Calculated properties

Y2Pt2Ga (Immm) | r²SCAN | theoretical band gap with spin-orbit coupling: 0.00 eV
simple cubic Bi | r2SCAN+rVV10 | theoretical band gap with spin-orbit coupling: 0.00 eV; vs lab value: Bi (phase not stated): band gap = 0.8 eV (monolayer, planar honeycomb bonded to SiC(0001), topologically nontrivial gap)
PtV2N (Cmcm) | r²SCAN | theoretical band gap with spin-orbit coupling: 0.00 eV
AuMg2BaSi (I4mm) | r²SCAN | theoretical band gap with spin-orbit coupling: 0.00 eV
Pd2GeSb (P21/c) | r²SCAN | theoretical band gap with spin-orbit coupling: 0.00 eV
Ga3Au5Ca4 (Cm) | r²SCAN | theoretical band gap with spin-orbit coupling: 0.00 eV
NiTa2Si2 (C2/m) | r²SCAN | theoretical band gap with spin-orbit coupling: 0.00 eV
PtPd2Se4 (Imma) | r²SCAN | theoretical band gap with spin-orbit coupling: 0.00 eV